Computed values

With r2SCAN, we obtain for InP (indium monophosphide) (No. 186) (wurtzite-type, sheared along [2-1-10] on (0001) with the remaining stresses relaxed to zero) a strain normal to the shear plane at 21% shear strain of 0.0 %, a strain normal to the shear plane at 24.5% shear strain of -0.2 %, a strain normal to the shear plane at 28% shear strain of -0.3 %, a strain normal to the shear plane at 31.5% shear strain of -0.6 %, a strain normal to the shear plane at 33.2% shear strain of -0.7 % and a strain normal to the shear plane at 35% shear strain of -0.9 %.
With r2SCAN, we obtain for AlAs (aluminium arsenide) (No. 216) ((111) equi-biaxial tensile straining with free Poisson relaxation perpendicular to the plane) an ε⊥ at biaxial strain ε∥ = 24% of -7.6 % and an ε⊥ at biaxial strain ε∥ = 26% of -8.1 %.
With r2SCAN, we obtain for AlCTi2 (No. 194) (Mₙ₊₁AXₙ structure, (0001) plane sheared along [1-100], remaining stresses relaxed to zero) a strain normal to the shear plane at 12.2% shear strain of 1.2 %, a strain normal to the shear plane at 12.7% shear strain of 1.2 %, a strain normal to the shear plane at 13.1% shear strain of 1.2 % and a strain normal to the shear plane at 14% shear strain of 1.3 %.
Calculations on PtSi (platinum monosilicide) (No. 62) (structure type MnP, b < a < c, shear plane (101), shear direction [010], all other σij = 0) with r2SCAN (remark: in r2SCAN the structure is unstable, or nearly so, even before it's strained) yield a strain normal to the shear plane at 15.4% shear strain of 0.9 %, a strain normal to the shear plane at 17.5% shear strain of 1.7 % and a strain normal to the shear plane at 21% shear strain of 5.9 %.
With PBEsol, we obtain for Ni (nickel) (No. 225) ((111)[1-10] shear loading, all other σij = 0) a strain normal to the shear plane at 15.8% shear strain of 1.5 % and a strain normal to the shear plane at 17.5% shear strain of 1.7 %.